First-principles data

We ran rev-vdW-DF2 on *NH3 + *Cl → *NH2 + *HCl on the mixed Hf/N-terminated HfN(100) surface (remark: freeing the products takes more than this barrier; a reactant or product has no intact minimum) and found that its breaking N-H bond distance at the TS is 2.33 angstrom, its H-Cl separation at the saddle point for the nascent bond is 1.35 angstrom, its magnitude of the TS imaginary frequency with the slab atoms held fixed is 148 cm⁻¹, its Bader charge on the adsorbate in the transition state (net) is -0.77 e and its ZPE(TS) − ZPE(reactant state) is -0.16 eV. When the fragmentation of an isolated Mo(SiH3)F5 molecule into MoF5⁻ and SiH3 upon electron attachment is calculated with ωB97M-V//ωB97X-D3(BJ) (remark: not checked against measurements), the thermodynamic threshold energy at 0 K is -2.37 eV. We ran DD-PBE0 on O interstitial defect in amorphous InGaZnO4, cooling rate = 270 K/ps (site with a peroxide configuration at q = 0, one O bonded to two Zn (1.91, 1.98 Å), the other to Ga (1.91 Å) and Zn (2.16 Å)) (remark: a learned potential made the glass; not checked against measurements, and a related check on crystals missed; a single hole may be bound too weakly; one site in one model) and found that its E_CBM - E(0/-) is 1.07 eV, its E_CBM - E(-/2-) is 1.88 eV, its E(0/-) - E_VBM is 2.54 eV and its E(-/2-) - E_VBM is 1.73 eV. When the gas-phase electron-impact dissociative ionization e + CF3CH2CH3 → CF3CH2CH2⁺ + H + 2e (parent molecule: 1,1,1-trifluoropropane) is calculated with PBE0-D3(BJ)//ωB97X-D3(BJ), the thermodynamic threshold energy at 0 K is 13.00 eV.